Simulation summary

| Compound | Case | Method | Remark | Activation barrier from reactants adsorbed at infinite separation [eV] |
|---|---|---|---|---|
| the reaction RhCl(CO)2* + B* → Rh(CO)2* + BCl* on Rh(211) precovered with 10.3 B per nm² | 1.07 nm² cell | r2SCAN+rVV10//rev-vdW-DF2 | the same calculation in rev-vdW-DF2 missed its lab check on clean surfaces' barriers; it may split as it lands; the surface itself rearranges; the slab's lower magnetic state isn't used | 1.11 |